Calculated properties

Calculations on HfO2 with the monoclinic P21/c structure, Sc acceptors on 6.25% of the cation sublattice, O-site vacancies (1.56%) providing charge compensation (lattice-matched to the polar phase's (001) plane under +3% biaxial strain, own minimum-energy orientation, cation disorder from a single Hf30Sc2O63 SQS) with r2SCAN+rVV10 yield a CN_eff(Sc) of 6.0, a mean interatomic distance from Sc to its bonded neighbors of 2.130 angstrom, a CN_eff(Hf) of 6.6, a mean interatomic distance from Hf to its bonded neighbors of 2.128 angstrom, a CN_eff(O) of 3.4 and a mean interatomic distance from O to its bonded neighbors of 2.130 angstrom.
Calculations on perovskite GdScO3 ((001) film at -2% biaxial strain, space group P21/m) with r2SCAN+rVV10 (remark: not checked against measurements) yield a CN_eff(Sc) of 6, a greatest distance of any Sc atom from its ideal site of 0.00 angstrom and a greatest distance of any O atom from its ideal site of 0.74 angstrom.